Relaxed structures from a DFT study of Fe on B's site at the As core of the 30° Shockley partial in BAs (F-43m)

They can include metastable forms and reference structures, such as a clean host or a free molecule. Learned potentials proposed many of the starting structures, and made any amorphous part.

The defect in the dipole's cell (As288B287Fe, charge -2, net moment 3 μB), relaxed in r2SCAN:
576
Lattice="18.0959 -16.6167 0.8433 17.1672 16.6167 -0.6945 0 0 13.5337" pbc="T T T"
As 10.568 7.963 -0.265
As 22.324 7.942 -0.15
B 12.538 8.644 -0.168
B 24.265 8.648 -0.218
B 14.579 3.103 -0.062
As 14.53 5.176 -0.116
As 20.403 5.18 -0.095
B 16.485 5.864 -0.093
B 22.341 5.88 -0.14
As 16.467 7.935 -0.105
B 18.42 8.621 -0.1
As 12.551 10.724 -0.145
As 18.424 10.69 -0.075
B 14.525 11.4 -0.082
B 20.373 11.375 -0.097
As 18.513 2.414 -0.024
B 20.448 3.111 -0.049
As 20.39 13.442 -0.035
As 14.57 13.473 -0.011
B 16.54 14.166 0.017
As 10.865 -0.384 0.095
B 12.779 0.331 0.059
B 18.6 0.341 0.062
B 10.943 -2.459 0.217
B 22.657 -2.407 0.222
As 9.038 -3.212 0.327
As 24.713 -5.854 0.382
B 9.049 -5.258 0.366
As 26.689 -3.018 0.423
As 7.097 -5.921 0.488
B 26.685 -5.13 0.473
B 5.15 -2.481 0.628
B 28.708 -2.375 0.778
B 3.243 0.361 0.89
As 5.067 -0.405 0.956
As 34.754 -0.356 0.992
B 32.844 0.351 1.029
As 3.551 2.438 1.038
B 5.57 3.157 1.141
As 28.853 -0.296 1.159
As 5.595 5.213 1.197
B 29.117 3.183 1.297
As 29.143 5.232 1.321
B 7.593 5.861 1.327
B 25.256 5.917 1.439
As 25.244 7.966 1.442
B 9.573 8.665 1.393
As 9.64 2.373 1.488
As 27.183 2.521 1.486
As 11.568 5.173 1.494
As 23.326 5.197 1.537
As 13.52 7.945 1.541
As 7.919 -0.489 1.591
As 21.438 2.422 1.643
B 11.603 3.091 1.56
B 23.363 3.13 1.58
As 17.473 5.174 1.608
B 13.532 5.866 1.557
B 19.42 5.865 1.597
As 19.4 7.933 1.586
B 15.485 8.629 1.584
B 21.346 8.624 1.555
As 15.495 10.704 1.611
As 21.345 10.686 1.575
B 17.457 11.391 1.629
B 9.8 0.304 1.725
B 21.535 0.35 1.726
As 15.577 2.411 1.654
B 17.521 3.104 1.655
As 17.492 13.465 1.697
B 19.444 14.165 1.69
As 13.745 -0.357 1.776
As 19.604 -0.349 1.756
As 25.4 -0.294 1.751
B 15.677 0.339 1.754
As 15.791 -14.175 1.862
B 17.749 -13.476 1.858
As 17.802 -11.404 1.915
B 19.765 -10.714 1.937
B 15.871 -7.945 1.943
As 15.854 -5.877 1.926
B 17.801 -5.185 1.919
As 11.906 -3.133 1.918
As 17.755 -3.115 1.866
B 13.835 -2.43 1.865
B 19.699 -2.421 1.866
B 13.919 -10.699 1.958
As 13.924 -8.636 1.97
As 19.784 -8.639 1.955
B 21.748 -7.949 2.001
As 21.741 -5.872 1.976
B 11.947 -5.202 1.968
B 23.704 -5.173 2.038
As 23.67 -3.093 1.965
B 8.036 -2.499 2.013
B 25.621 -2.357 2.022
As 25.702 -8.659 2.145
B 10.026 -7.967 2.059
As 10.012 -5.911 2.052
As 27.681 -5.853 2.211
B 6.12 -5.247 2.209
As 6.123 -3.193 2.248
B 27.168 0.569 2.174
B 29.667 -5.192 2.379
As 29.706 -3.113 2.455
B 31.708 -2.441 2.534
B 6.267 0.321 2.543
As 2.319 -0.355 2.555
B 0.418 0.35 2.588
As 31.897 -0.356 2.707
B 30.024 0.347 2.782
As 6.536 2.388 2.822
As 30.082 2.45 2.929
B 28.171 5.928 3.029
B 8.572 3.024 3.099
B 26.211 3.288 3.136
As 8.579 5.134 3.063
As 26.211 5.293 3.127
As 10.556 7.95 3.12
B 10.556 5.852 3.153
B 22.347 5.876 3.241
As 22.326 7.939 3.232
B 12.53 8.637 3.218
B 24.271 8.633 3.164
As 12.544 10.722 3.243
As 12.615 2.4 3.294
As 24.329 2.459 3.276
B 14.571 3.1 3.321
B 20.453 3.108 3.332
As 14.527 5.174 3.268
As 20.407 5.177 3.287
B 16.483 5.864 3.29
As 16.467 7.936 3.279
B 18.423 8.626 3.283
As 18.431 10.698 3.308
B 14.52 11.398 3.307
B 20.383 11.389 3.287
As 20.415 13.463 3.346
B 12.715 0.327 3.438
B 18.613 0.342 3.439
B 24.364 0.369 3.388
As 18.517 2.413 3.357
As 14.562 13.474 3.382
B 16.533 14.166 3.41
As 18.697 -14.177 3.543
B 16.761 -2.423 3.541
As 10.767 -0.379 3.475
As 16.677 -0.351 3.454
As 22.481 -0.337 3.455
B 14.849 -13.467 3.58
B 20.679 -13.475 3.574
As 14.885 -11.398 3.63
As 20.736 -11.402 3.635
B 16.835 -10.709 3.615
As 16.848 -8.638 3.632
B 18.802 -7.948 3.641
As 18.789 -5.877 3.621
B 14.87 -5.188 3.613
B 20.743 -5.185 3.646
As 14.823 -3.118 3.562
As 20.698 -3.114 3.585
B 10.909 -2.446 3.601
B 22.644 -2.407 3.609
B 22.712 -10.705 3.709
As 11.005 -8.64 3.731
As 22.734 -8.631 3.717
B 12.948 -7.946 3.67
As 12.929 -5.883 3.652
As 8.987 -3.143 3.727
B 24.712 -7.95 3.804
As 24.716 -5.855 3.766
B 9.028 -5.215 3.755
As 26.703 -3.031 3.801
As 7.093 -5.926 3.872
B 26.691 -5.136 3.854
B 5.197 -2.465 4
B 27.228 0.565 3.998
B 28.735 -2.392 4.14
As 5.304 -0.378 4.199
B 3.379 0.339 4.225
As 34.724 -0.356 4.412
As 28.983 -0.319 4.421
As 3.554 2.426 4.411
B 32.81 0.35 4.451
B 5.556 3.11 4.5
B 29.136 3.191 4.644
As 5.598 5.189 4.562
As 27.215 2.514 4.715
As 29.15 5.235 4.688
B 7.586 5.851 4.711
B 25.255 5.917 4.85
As 25.244 7.964 4.844
B 9.568 8.661 4.779
As 9.621 2.347 4.877
B 11.591 3.078 4.943
As 11.561 5.16 4.879
As 23.323 5.197 4.929
B 13.528 5.86 4.94
As 13.518 7.939 4.923
B 21.345 8.622 4.937
As 25.525 -0.279 5.011
As 15.577 2.41 5.033
As 21.434 2.422 5.033
B 17.521 3.102 5.035
B 23.357 3.131 4.97
As 17.473 5.173 4.989
B 19.42 5.864 4.978
As 19.4 7.932 4.969
B 15.484 8.626 4.967
As 15.498 10.701 4.993
As 21.345 10.685 4.959
B 17.461 11.39 5.012
As 13.739 -0.36 5.141
B 15.675 0.338 5.123
B 21.518 0.349 5.131
As 17.504 13.464 5.077
B 19.462 14.161 5.069
As 17.755 -3.116 5.247
B 13.832 -2.432 5.242
As 19.596 -0.349 5.153
B 9.779 0.293 5.17
As 15.783 -14.175 5.256
B 17.745 -13.474 5.251
As 17.799 -11.403 5.302
B 13.923 -10.696 5.335
B 19.763 -10.711 5.325
As 13.926 -8.636 5.349
As 19.783 -8.636 5.342
B 15.872 -7.945 5.325
As 15.855 -5.878 5.306
B 11.946 -5.203 5.346
B 17.801 -5.186 5.301
As 11.9 -3.133 5.292
As 23.682 -3.081 5.343
B 19.697 -2.421 5.251
B 10.026 -7.97 5.436
B 21.748 -7.942 5.389
As 10.011 -5.915 5.425
As 21.743 -5.865 5.362
B 23.71 -5.166 5.42
B 25.646 -2.344 5.386
As 25.698 -8.665 5.529
B 8.045 -2.528 5.49
As 27.676 -5.854 5.597
B 6.12 -5.251 5.594
As 6.128 -3.199 5.642
B 29.658 -5.188 5.769
As 29.692 -3.103 5.851
B 31.687 -2.435 5.926
As 8.067 -0.542 5.906
As 2.4 -0.361 5.903
B 0.485 0.346 5.944
B 6.254 0.321 5.899
As 31.796 -0.343 6.125
B 29.85 0.383 6.206
As 6.532 2.38 6.196
As 30.032 2.465 6.32
As 8.577 5.128 6.449
B 28.181 5.902 6.405
B 8.571 3.018 6.483
B 26.271 3.116 6.508
As 26.246 5.198 6.502
B 10.554 5.847 6.536
As 10.556 7.945 6.503
B 24.265 8.637 6.546
B 22.341 5.876 6.625
As 22.323 7.938 6.615
B 12.53 8.633 6.599
As 12.547 10.717 6.622
B 24.513 0.381 6.737
As 12.627 2.394 6.676
As 18.514 2.413 6.739
As 24.35 2.44 6.651
B 14.577 3.101 6.703
B 20.448 3.11 6.715
As 14.529 5.173 6.65
As 20.402 5.178 6.67
B 16.485 5.863 6.673
As 16.468 7.936 6.662
B 18.423 8.624 6.666
As 18.43 10.695 6.692
B 14.523 11.396 6.685
B 20.382 11.382 6.672
As 20.412 13.455 6.734
As 16.678 -0.353 6.829
As 22.56 -0.337 6.816
B 12.782 0.322 6.833
B 18.602 0.341 6.818
As 14.57 13.472 6.756
B 16.543 14.165 6.784
As 18.713 -14.179 6.923
As 14.827 -3.123 6.938
B 16.763 -2.425 6.921
As 10.858 -0.383 6.876
B 14.827 -13.472 6.969
B 20.689 -13.484 6.955
As 14.875 -11.4 7.015
As 20.741 -11.41 7.016
B 16.83 -10.711 7.001
As 16.845 -8.638 7.016
B 12.948 -7.957 7.049
B 18.801 -7.948 7.026
As 12.932 -5.893 7.029
As 18.789 -5.875 7.005
B 14.871 -5.192 6.993
B 20.745 -5.181 7.03
As 20.703 -3.108 6.967
B 10.93 -2.464 6.993
B 22.657 -2.407 6.989
B 22.718 -10.728 7.086
As 11.007 -8.663 7.105
As 22.737 -8.643 7.097
As 24.713 -5.855 7.15
As 9.031 -3.245 7.126
B 24.711 -7.954 7.187
B 9.055 -5.282 7.152
B 26.684 -5.131 7.24
As 26.688 -3.018 7.19
As 7.098 -5.937 7.253
B 5.192 -2.477 7.378
B 28.706 -2.375 7.545
As 5.263 -0.381 7.554
B 3.363 0.336 7.627
As 34.768 -0.357 7.761
B 32.852 0.351 7.8
As 3.557 2.422 7.801
As 28.849 -0.296 7.928
B 5.564 3.096 7.889
As 5.602 5.178 7.949
B 29.115 3.184 8.063
As 29.142 5.232 8.085
B 7.587 5.847 8.096
B 25.256 5.909 8.204
As 25.247 7.954 8.206
B 9.569 8.659 8.159
As 9.639 2.345 8.263
As 27.182 2.522 8.253
B 11.606 3.078 8.325
B 23.362 3.127 8.346
As 11.565 5.16 8.261
As 23.325 5.193 8.304
B 13.531 5.861 8.323
As 13.519 7.941 8.307
B 15.484 8.627 8.35
B 21.345 8.616 8.321
As 21.345 10.676 8.343
As 15.586 2.411 8.416
As 21.437 2.421 8.408
B 17.527 3.104 8.419
As 17.476 5.174 8.373
B 19.421 5.863 8.363
As 19.399 7.93 8.353
As 15.496 10.703 8.377
B 17.459 11.391 8.396
As 13.801 -0.362 8.52
As 19.603 -0.349 8.52
As 25.397 -0.294 8.518
B 15.712 0.338 8.507
B 21.534 0.349 8.491
As 17.498 13.466 8.461
B 19.456 14.157 8.454
As 15.794 -14.174 8.631
B 17.755 -13.478 8.629
As 17.755 -3.115 8.629
B 13.856 -2.437 8.623
B 19.699 -2.42 8.631
B 9.882 0.292 8.571
As 17.803 -11.405 8.684
B 13.918 -10.699 8.724
B 19.768 -10.718 8.709
As 13.924 -8.637 8.734
As 19.784 -8.642 8.725
B 15.87 -7.945 8.709
As 15.854 -5.878 8.69
As 21.74 -5.872 8.745
B 11.96 -5.221 8.728
B 17.801 -5.185 8.684
As 11.931 -3.152 8.671
As 23.668 -3.093 8.732
B 10.04 -8.007 8.815
B 21.748 -7.951 8.77
As 10.037 -5.972 8.803
B 23.702 -5.173 8.805
B 25.62 -2.357 8.789
As 25.699 -8.667 8.912
B 8.075 -2.62 8.854
B 27.166 0.569 8.942
As 27.679 -5.857 8.977
B 6.124 -5.273 8.971
As 6.13 -3.23 9.014
B 29.665 -5.194 9.145
As 8.098 -0.595 9.066
As 29.705 -3.114 9.221
B 31.707 -2.442 9.299
As 2.396 -0.367 9.305
B 0.471 0.343 9.339
B 6.265 0.288 9.254
As 31.897 -0.356 9.472
B 30.023 0.349 9.547
As 6.548 2.358 9.591
As 30.082 2.452 9.696
As 8.582 5.127 9.832
B 28.174 5.92 9.798
B 8.585 3.013 9.87
B 26.209 3.287 9.904
As 26.211 5.29 9.895
B 10.559 5.849 9.918
As 10.557 7.948 9.886
B 24.271 8.617 9.931
As 24.327 2.458 10.043
As 14.534 5.177 10.033
B 22.346 5.871 10.009
As 16.468 7.936 10.045
As 22.325 7.932 9.999
B 12.53 8.636 9.984
B 18.422 8.622 10.049
As 12.544 10.721 10.008
As 12.644 2.402 10.057
As 18.519 2.413 10.124
B 14.589 3.106 10.085
B 20.454 3.107 10.099
As 20.406 5.175 10.054
B 16.488 5.865 10.055
As 18.428 10.691 10.075
B 14.52 11.398 10.072
B 20.377 11.375 10.054
As 20.408 13.441 10.112
As 14.563 13.474 10.146
As 10.977 -0.385 10.23
As 16.69 -0.352 10.222
As 22.477 -0.337 10.223
B 12.854 0.332 10.19
B 18.62 0.342 10.207
B 24.361 0.368 10.156
B 16.535 14.165 10.172
As 18.713 -14.183 10.311
B 14.85 -13.465 10.347
As 14.834 -3.122 10.327
B 16.769 -2.424 10.308
B 20.697 -13.493 10.35
As 14.884 -11.397 10.397
As 20.744 -11.416 10.404
B 16.835 -10.708 10.383
As 16.846 -8.638 10.399
B 12.951 -7.953 10.437
B 18.801 -7.948 10.408
As 12.937 -5.892 10.419
As 18.787 -5.876 10.389
B 14.875 -5.191 10.381
B 20.741 -5.185 10.413
As 20.696 -3.113 10.352
B 10.963 -2.48 10.362
B 22.642 -2.407 10.376
B 22.721 -10.731 10.471
As 11.011 -8.655 10.5
As 22.738 -8.646 10.479
As 24.715 -5.856 10.531
B 9.074 -5.34 10.51
As 9.078 -3.326 10.475
B 24.712 -7.953 10.569
As 7.103 -5.949 10.637
B 26.69 -5.137 10.62
As 26.702 -3.032 10.566
B 5.182 -2.509 10.728
B 27.227 0.565 10.765
B 28.735 -2.392 10.906
As 5.322 -0.453 10.95
B 3.413 0.32 11.02
As 34.741 -0.358 11.163
As 28.982 -0.319 11.186
B 32.821 0.349 11.206
As 3.582 2.409 11.194
B 5.587 3.084 11.293
As 5.61 5.174 11.333
B 29.135 3.192 11.413
As 27.214 2.514 11.483
As 29.149 5.236 11.461
B 7.595 5.855 11.478
B 9.571 8.664 11.544
As 8.254 -0.632 11.624
As 9.659 2.354 11.647
As 11.574 5.172 11.644
B 25.254 5.915 11.62
As 25.245 7.961 11.616
B 11.615 3.091 11.705
B 23.356 3.13 11.739
As 23.323 5.196 11.698
B 13.536 5.866 11.705
B 19.422 5.865 11.746
As 13.522 7.944 11.69
As 19.401 7.933 11.736
B 15.486 8.628 11.733
B 21.348 8.623 11.704
As 21.348 10.686 11.725
As 25.524 -0.28 11.778
As 15.585 2.412 11.803
As 21.433 2.421 11.802
B 17.527 3.105 11.804
As 17.476 5.175 11.757
As 15.498 10.701 11.759
B 17.459 11.388 11.777
As 17.498 13.462 11.842
B 19.453 14.155 11.833
As 13.783 -0.36 11.922
As 19.594 -0.349 11.926
B 10.001 0.294 11.876
B 15.703 0.34 11.902
B 21.516 0.349 11.901
As 15.787 -14.175 12.02
B 17.749 -13.478 12.015
As 17.754 -3.115 12.018
B 13.853 -2.434 12.012
B 19.697 -2.421 12.02
As 17.801 -11.405 12.067
B 13.922 -10.696 12.104
B 19.766 -10.715 12.09
As 13.926 -8.635 12.12
As 19.784 -8.639 12.106
B 15.871 -7.944 12.094
As 15.855 -5.877 12.077
As 21.744 -5.868 12.126
B 11.957 -5.215 12.118
B 17.8 -5.186 12.07
As 11.928 -3.146 12.065
As 23.682 -3.082 12.11
B 8.124 -2.608 12.144
B 10.035 -7.993 12.215
B 21.75 -7.948 12.151
As 10.03 -5.951 12.205
B 23.71 -5.167 12.185
B 25.646 -2.345 12.152
As 25.7 -8.663 12.293
As 27.677 -5.852 12.362
B 6.128 -5.245 12.359
As 6.142 -3.185 12.388
B 29.66 -5.187 12.534
As 29.693 -3.102 12.616
B 31.689 -2.434 12.69
As 2.381 -0.365 12.671
B 0.474 0.345 12.703
As 31.8 -0.342 12.884
Fe 6.644 0.133 12.979
B 29.852 0.382 12.968
As 6.608 2.476 13.045
As 30.032 2.464 13.086
As 8.611 5.167 13.212
B 28.18 5.906 13.183
B 8.619 3.085 13.257
B 26.271 3.117 13.277
As 26.246 5.2 13.273
B 10.574 5.877 13.301
As 12.629 2.403 13.445
As 24.35 2.441 13.419
B 24.513 0.381 13.505
As 16.674 -0.352 13.614
As 22.561 -0.337 13.584
As 18.714 -14.181 13.688
B 14.826 -13.472 13.734
B 20.691 -13.485 13.722
As 14.826 -3.121 13.716
As 20.704 -3.109 13.734
B 16.762 -2.424 13.695
As 14.875 -11.4 13.782
As 20.743 -11.41 13.781
B 16.831 -10.711 13.766
As 16.846 -8.638 13.783
B 12.947 -7.954 13.823
B 18.801 -7.948 13.791
As 12.931 -5.89 13.807
As 18.79 -5.875 13.772
B 14.871 -5.19 13.766
B 20.745 -5.182 13.796
B 22.72 -10.727 13.851
As 11.006 -8.658 13.889
As 22.738 -8.643 13.86
B 24.712 -7.952 13.952
